DFT results

We ran r²SCAN+rVV10 on TaCoSe<sub>5</sub> (Cmcm, no. 63) (under uniaxial strain of +2.25% in the [100] direction) and found that its distance from selenium to the furthest atom in its first coordination sphere is 2.657 Å and its ⟨ε<sub>⊥</sub>⟩ is -0.716 %. When HfNi<sub>3</sub> (Pmmn, no. 59) is calculated with r²SCAN+rVV10, the cell volume per atom is 12.6 Å^3/atom. When anatase TiO2 (I41/amd) (+3.38% shear strain between [001] and [100]) is calculated with GFN1-xTB (tight binding), the strain-induced change in total energy is 1.496 meV/atom and the shearing stress (τ) is 1.488 GPa. When Mg<sub>2</sub>TiO<sub>4</sub> (Imma, no. 74) ((010) biaxial strain, ε = -1.6%) is calculated with HSE, the distance from titanium to the furthest atom in its first coordination sphere is 1.872 Å and the out-of-plane strain ε<sub>⊥</sub> for the (010) orientation is 1.073 %.